Computed values

r2SCAN+D4 predicts that the (010) surface of LuSeO3F (P21/m) (10.3 Å film) has an ionization potential (IP) of 7.0 eV.
HSE06 predicts that In substituting for Ge in a sheet of GeS (1 in 16) (remark: doubtful) has an ionization potential (IP) of 6.4 eV.
r2SCAN predicts that CaBe2P2(11-20) (P-3m1) (film 9.3 angstroms in thickness) has an ionization potential (IP) of 4.2 eV.
HSE06 gives CsCdTlCl6(11-20) (P312) (film 13.6 angstroms in thickness) an ionization potential (IP) of 8.2 eV.
HSE06 gives InCrO3(10-11) (R-3) (film 8.6 angstroms in thickness) an ionization potential (IP) of 5.8 eV.
r2SCAN predicts that SrPtH4(001) (Immm) (film 10.5 angstroms in thickness) has an ionization potential (IP) of 6.2 eV.
PBEsol predicts that Ca2ZrO4(010) (Pbam) (film 19.6 angstroms in thickness) has an ionization potential (IP) of 4.9 eV.
HSE06 predicts that the (100) surface of Sr2CoPtO6 (I4/m) (5.2 Å film) has an ionization potential (IP) of 6.2 eV.
HISS+SOC predicts that a two-dimensional (2D) nanosheet of ZrPtSSe3 (remark: doubtful) has an ionization potential (IP) of 6.1 eV.
LDA gives RbAu2PSe4(001) (I222) (film 13.1 angstroms in thickness) an ionization potential (IP) of 5.1 eV.
optB88-vdW gives a sheet of PdSeO3 (C2/m) (3 layers) an ionization potential (IP) of 5.1 eV.
PBEsol+D3 gives a sheet of Po3Bi2 (R-3m) (2 layers) an ionization potential (IP) of 4.6 eV.
LDA predicts that Mg2Cd3Se2Te3(010) (Imm2) (film 4.5 angstroms in thickness) has an ionization potential (IP) of 5.8 eV.
PBEsol predicts that CdSn4Te5(100) (I4/mmm) (film 8.8 angstroms in thickness) has an ionization potential (IP) of 4.5 eV.
vdW-DF2 predicts that MgCdZn3Te5(11-20) (R3m) (film 8.8 angstroms in thickness) has an ionization potential (IP) of 5.6 eV.
r2SCAN gives the (10-10) surface of CdCo2F6 (P-31m) (17.9 Å film) (remark: doubtful: the cells may be in different spin or electronic states, so their differences needn't come from the stated change) an ionization potential (IP) of 5.1 eV.
PBEsol gives La2ScInO6(010) (P21/c) (film 11.3 angstroms in thickness) an ionization potential (IP) of 5.5 eV.
LDA gives a two-dimensional (2D) nanosheet of SnGeS2Se2 (Cm) (4L) (remark: doubtful) an ionization potential (IP) of 5.5 eV.
HSE06 predicts that a neutral selenium-site vacancy (V_Se) (next to 1 Mn and 2 Pt) in a sheet of MnPt2Se6 (simulation box of 27 atoms) has an ionization potential (IP) of 5.7 eV.
HSE06 gives a sheet of InPbClI2 an ionization potential (IP) of 6.0 eV.
HSE06 gives Ba3Ni2O6(101) (I4/mmm) (film 3.8 angstroms in thickness) an ionization potential (IP) of 4.9 eV.
HSE06 predicts that the (100) surface of RbAuSeS2 (C2/c) (9.1 Å film) (remark: doubtful: the cells may differ in a second way, such as a distortion that only some of them made, so their differences needn't come from the stated change) has an ionization potential (IP) of 5.3 eV.
r2SCAN predicts that ordered Hg0.4Zn0.6Te(11-20) (R3m) (film 8.8 angstroms in thickness) has an ionization potential (IP) of 5.3 eV.
LDA predicts that Cu2SiO3(110) (Cmc21) (film 14.0 angstroms in thickness) has an ionization potential (IP) of 6.1 eV.
r2SCAN+rVV10 predicts that Cs6AlSb3(010) (P21/m) (film 9.7 angstroms in thickness) has an ionization potential (IP) of 2.2 eV.
PBEsol gives BaCaBiBr(10-11) (R-3m) (film 4.5 angstroms in thickness) an ionization potential (IP) of 4.3 eV.
PBEsol gives the (110) surface of Rb3BAs2 (C2/c) (6.5 Å film) an ionization potential (IP) of 2.7 eV.
HSE06 predicts that HfTeH2(11-20) (R3m) (film 7.1 angstroms in thickness) has an ionization potential (IP) of 5.3 eV.
r2SCAN+D3(BJ) predicts that KMgSbCl6(11-20) (P312) (film 10.0 angstroms in thickness) has an ionization potential (IP) of 7.2 eV.
WC predicts that TiVO4(110) (C2221) (film 4.6 angstroms in thickness) has an ionization potential (IP) of 5.4 eV.
PBEsol gives the (110) surface of Fr2TlRhF6 (Fm-3m) (9.8 Å film) an ionization potential (IP) of 4.6 eV.
r2SCAN+rVV10 gives a two-dimensional (2D) nanosheet of Pt3TeS4Se (remark: doubtful) an ionization potential (IP) of 5.7 eV.